## adsorbate-free Co(0001), surface Co atom (bonded to H and 9 Co; level with the adsorbate-free surface's top heavy atom; one of 3 alike) beside the adsorbed product of the step aniline → NHPh* + H* (aniline dissociates at a bond to H), adsorbed at a surface density of 1.19 × 10¹⁴ per cm²
PBEsol ΔSCF on r2SCAN+rVV10 geometries results
remark: its lab check passed, but had no case like this; its calibration, in a metal, may not carry over; the product may have lower forms; about the mean of a spin-split line
core-level Co 2p3/2 binding energy (from the Fermi level, calibrated to one measured line): 778.21 eV

## clean CoSi₂(111) surface with Si–Co–Si trilayer termination, surface Co atom (bonded to 7 Si, and to N of the adsorbate; 0.2 Å below the adsorbate-free surface's top heavy atom) beside intact adsorbed N2, adsorbed at a surface density of 0.91 × 10¹⁴ per cm²
r2SCAN ΔSCF on r2SCAN+rVV10 geometries results
remark: its lab check passed, but had no case like this; its calibration, in a metal, may not carry over
core-level Co 2p3/2 binding energy (from the Fermi level, calibrated to one measured line): 778.65 eV